First-principles data

When the O knock-on in GaInO4Zn (layered, Ga/Zn ordering, b < a < c, PKA with 1 Ga and 3 In nearest neighbours, 182 atoms at 0 K, fired in the [-0.93 1 -0.13] direction, 51° from the closest bond, track passing 0.7 Å from the O atom 3.3 Å ahead, one simulation of a 20.6 eV kick) is calculated with HSE06 on r2SCAN geometries (remark: not checked against measurements), the stored defect energy after relaxation is 5.92 eV.
We ran RPBE on r2SCAN geometries on the Hf knock-on in HfO2 (P2₁/c baddeleyite, a < b < c, β = 99°, CN = 7 (O), 192-atom box at 0 K, primary knock-on aimed ~3° off [001], 31° from any bond direction, straight-line track 1.1 Å from the O atom lying 1.8 Å ahead, E_PKA = 39.1 eV, single trajectory) (remark: not checked against measurements) and found that its stored defect energy after relaxation is 9.90 eV.